BCl3 on clean RuAl(110) (coverage 1.00 per nm², intact) was studied in rev-vdW-DF2 (remark: at best metastable, as a reacted form is lower in r2SCAN+rVV10), where its shortest bond from adsorbate Cl to surface Ru equals 2.56 Å. TMCS on bare Ru(0001) (coverage 0.99 per nm², intact) was studied in r2SCAN+rVV10 (remark: at best metastable, as a reacted form is lower in r2SCAN+rVV10), where its shortest bond from adsorbate Cl to surface Ru equals 2.54 Å, its maximum change in Si–Cl bond length upon adsorption equals 0.062 Å and its maximum change in Si–C bond length upon adsorption equals -0.010 Å.